Calculations on an O atom (bonded to 1 In, 1 Ga and 1 Zn; 2.93 Å from the defect) at interstitial H (charge +1; as a hydroxyl; nearest metals Ga at 2.5 Å, Ga at 2.5 Å, In at 2.7 Å, In at 2.7 Å and In at 3.0 Å) in a-InGaZnO4 model prepared by cooling at 3 K/ps with r2SCAN meta-GGA (remark: such values missed their lab check; a learned potential made the glass) yield an oxygen-17 quadrupolar coupling C_Q of 5.19 MHz and an electric-field-gradient (EFG) asymmetry η of 0.17.